Simulation summary

formula, system, functional, remark, O 1s BE shift (initial state only) vs. mean O BE of the defect-free film [eV], "initial-state contribution to the O 1s binding energy shift, referenced to the same atom with no defect present [eV]"
amorphous InGaZnO4 (cooled at 3 K/ps), "O atom (bonded to 2 In, 1 Ga and 1 Zn; 2.99 Å from the defect) at an O vacancy (charge +2; the missing O was bonded to 2 In and 2 Ga; nearest metals Ga at 2.0 Å, Ga at 2.3 Å, In at 2.5 Å, In at 2.5 Å and Ga at 3.0 Å)", r2SCAN meta-GGA, "not checked against measurements; a learned potential made the glass; without the cell's charged background, about 0.2 eV higher per unit of positive charge; with the core hole its sign may differ", 0.08, 0.07